{"compound": "polar orthorhombic HfO2", "space_group": "Pca21", "system": "pair made of strontium at the hafnium position and strontium at the hafnium position, charge -1, spin 1/2, about C1 symmetry, nucleus: Hf with 7 O at 2.04 to 2.22 Å, 2.1 Å from the atom with the most spin", "method": "DD-PBE0 on HSE06 geometries", "remark": "the electron may be partly the host's own; the isotropic part lacks core polarization", "isotropic ¹⁷⁷Hf hyperfine coupling a [MHz]": -23.5, "axial ¹⁷⁷Hf hyperfine coupling b (A∥ = a + 2b) [MHz]": 1.05}